First-principles data

When monoclinic Ag<sub>3</sub>Al<sub>5</sub> (Cm, No. 8) is calculated with r2SCAN, the modulus of rigidity (G) is 43 GPa and the elastic modulus (E) is 112 GPa.
We ran r2SCAN on monoclinic yttrium digermanate (P2<sub>1</sub>/m, No. 11) and found that its modulus of rigidity (G) is 53 GPa and its elastic modulus (E) is 135 GPa.
When trigonal GeSb<sub>4</sub>Se<sub>7</sub> (P-3m1, No. 164) is calculated with r2SCAN+rVV10, the modulus of rigidity (G) is 24 GPa and the elastic modulus (E) is 60 GPa.
When hexagonal BaPt (P6<sub>3</sub>/mmc, No. 194) is calculated with r2SCAN+rVV10, the modulus of rigidity (G) is 20 GPa and the elastic modulus (E) is 53 GPa.
When orthorhombic La<sub>3</sub>NiGa (Pmc2<sub>1</sub>, No. 26) is calculated with r2SCAN, the modulus of rigidity (G) is 16 GPa and the elastic modulus (E) is 44 GPa.
We ran r2SCAN on cubic HfZr<sub>3</sub>N<sub>4</sub> (Pm-3m, No. 221) and found that its modulus of rigidity (G) is 161 GPa and its elastic modulus (E) is 403 GPa.
We ran r2SCAN+U on Fe13O15 (P-1) and found that its modulus of rigidity (G) is 67 GPa and its elastic modulus (E) is 175 GPa.
When monoclinic NdBi<sub>3</sub>S<sub>6</sub> (P2<sub>1</sub>/m, No. 11) is calculated with r2SCAN+rVV10, the modulus of rigidity (G) is 20 GPa and the elastic modulus (E) is 53 GPa.